DFT results

## LiPN2(100) surface (space group I-42d, #122)
r2SCAN results
surface energy γ: 2.34 J m-2

## SrAgSF (space group Cmme, #67)
r2SCAN results
net spin moment: 0.00 μ_B/atom

## RhTeBr (space group P-3m1)
vdW-DF-cx results
net spin moment: 0.00 μ_B/atom

## CdTe–CdSe mixed crystal with 20% CdSe and P impurities at a density of 10^18.5 cm⁻³ (growth conditions: 1000 °C, anion share 0.3)
VASP (PBEsol with hybrid band edges) results
log10 of the hole concentration in cm⁻³: 17.20
log10 of the compensating charge density in e/cm³: 18.33
log10 of the solubility limit in cm⁻³: 18.78
supersaturation expressed as a chemical potential difference: -0.110 eV